1. non-crystalline InGaZnO4, O atom (bonded to 1 In, 1 Ga and 1 Zn; 3.74 Å from the defect) at an O vacancy holding one H (charge -1; as H on metal; the missing O was bonded to 2 In and 1 Ga; nearest metals Ga at 2.1 Å, Ga at 2.3 Å, In at 2.6 Å, In at 2.8 Å and In at 3.5 Å): DFT-r2SCAN (remark: not checked against measurements; a learned potential made the glass; it may ionize in a larger cell; metals trap two of the electrons, and in HSE06 such forms are almost never as stable as charge +1; without the cell's charged background, about 0.2 eV higher per unit of positive charge; with the core hole its sign may differ) O 1s binding energy shift in the initial-state approximation, relative to the O mean in the pristine film -0.39 eV, ΔEB(O 1s, initial state) with respect to the same site in the defect-free cell 0.10 eV
2. amorphous In-Ga-Zn-O (In:Ga:Zn = 3:1:2), O atom (bonded to 2 In and 2 Zn; 2.94 Å from the defect) at an O vacancy holding one H (charge +1; as H on metal; the missing O was bonded to 3 In and 1 Zn; nearest metals Zn at 1.8 Å, In at 2.1 Å, In at 2.5 Å, In at 2.6 Å and Zn at 3.6 Å): DFT-r2SCAN (remark: not checked against measurements; a learned potential made the glass; without the cell's charged background, about 0.2 eV higher per unit of positive charge; with the core hole its sign may differ) O 1s binding energy shift in the initial-state approximation, relative to the O mean in the pristine film 0.00 eV, ΔEB(O 1s, initial state) with respect to the same site in the defect-free cell 0.07 eV
3. amorphous In-Ga-Zn-O (In:Ga:Zn = 1:3:2), O atom (bonded to 2 Ga and 1 Zn; 3.08 Å from the defect) at interstitial H (charge +1; as a hydroxyl; nearest metals Zn at 2.4 Å, In at 2.4 Å, Zn at 2.5 Å, Zn at 2.7 Å and Zn at 2.7 Å): DFT-r2SCAN (remark: not checked against measurements; a learned potential made the glass; without the cell's charged background, about 0.2 eV higher per unit of positive charge; with the core hole its sign may differ) O 1s binding energy shift in the initial-state approximation, relative to the O mean in the pristine film -0.22 eV, ΔEB(O 1s, initial state) with respect to the same site in the defect-free cell 0.20 eV
4. non-crystalline In-Ga oxide of metal composition In:Ga = 1:2, O atom (bonded to 1 In and 2 Ga; 2.75 Å from the defect) at an O vacancy holding one H (charge -1; as H on metal; the missing O was bonded to 4 Ga; nearest metals Ga at 1.7 Å, Ga at 2.0 Å, Ga at 2.2 Å, Ga at 2.2 Å and Ga at 3.3 Å): DFT-r2SCAN (remark: not checked against measurements; a learned potential made the glass; it may ionize in a larger cell; metals trap two of the electrons, and in HSE06 such forms are almost never as stable as charge +1; without the cell's charged background, about 0.2 eV higher per unit of positive charge; with the core hole its sign may differ) O 1s binding energy shift in the initial-state approximation, relative to the O mean in the pristine film 0.82 eV, ΔEB(O 1s, initial state) with respect to the same site in the defect-free cell 0.20 eV
5. amorphous In-Ga-Zn-O (In:Ga:Zn = 4:1:1), O atom (bonded to 2 In and 2 Ga; 3.00 Å from the defect) at an O vacancy holding one H (charge +1; as H on metal; the missing O was bonded to 2 In and 2 Ga; nearest metals Ga at 1.8 Å, Ga at 2.0 Å, In at 2.3 Å, In at 2.4 Å and Ga at 3.4 Å): DFT-r2SCAN (remark: not checked against measurements; a learned potential made the glass; without the cell's charged background, about 0.2 eV higher per unit of positive charge; with the core hole its sign may differ) O 1s binding energy shift in the initial-state approximation, relative to the O mean in the pristine film 0.62 eV, ΔEB(O 1s, initial state) with respect to the same site in the defect-free cell 0.22 eV
6. non-crystalline In-Zn oxide of metal composition In:Zn = 1:3, O atom (bonded to 1 In and 3 Zn; 2.70 Å from the defect) at interstitial H (charge -1; as H on metal; nearest metals Zn at 1.6 Å, Zn at 1.9 Å, In at 2.7 Å, Zn at 2.9 Å and Zn at 2.9 Å): DFT-r2SCAN (remark: not checked against measurements; a learned potential made the glass; usually not the lowest form at this charge; includes a lasting rearrangement of the glass; without the cell's charged background, about 0.2 eV higher per unit of positive charge; with the core hole its sign may differ) O 1s binding energy shift in the initial-state approximation, relative to the O mean in the pristine film 0.14 eV, ΔEB(O 1s, initial state) with respect to the same site in the defect-free cell 0.02 eV
7. amorphous In-Ga-Zn-O (In:Ga:Zn = 2:1:2), O atom (bonded to 2 In and 2 Zn; 3.69 Å from the defect) at an O vacancy (charge +2; the missing O was bonded to 1 In and 2 Ga; nearest metals Ga at 2.6 Å, In at 2.7 Å, Ga at 2.8 Å, Zn at 3.3 Å and Ga at 3.3 Å): DFT-r2SCAN (remark: not checked against measurements; a learned potential made the glass; without the cell's charged background, about 0.2 eV higher per unit of positive charge; with the core hole its sign may differ) O 1s binding energy shift in the initial-state approximation, relative to the O mean in the pristine film 0.35 eV, ΔEB(O 1s, initial state) with respect to the same site in the defect-free cell 0.09 eV
8. amorphous In-Ga-Zn-O (In:Ga:Zn = 10:1:1), O atom (neighbours In at 2.04 Å (which has 5 O), In at 2.22 Å (5 O), In at 2.24 Å (6 O); 2.84 Å from the defect) at an O vacancy holding one H (charge -1; as H on metal; the missing O was bonded to 4 In; nearest metals In at 2.2 Å, In at 2.4 Å, In at 2.5 Å, In at 2.6 Å and In at 2.6 Å): DFT-r2SCAN (remark: not checked against measurements; a learned potential made the glass; it may ionize in a larger cell; metals trap two of the electrons, and in HSE06 such forms are almost never as stable as charge +1; without the cell's charged background, about 0.2 eV higher per unit of positive charge; with the core hole its sign may differ) O 1s binding energy shift in the initial-state approximation, relative to the O mean in the pristine film -0.01 eV, ΔEB(O 1s, initial state) with respect to the same site in the defect-free cell 0.46 eV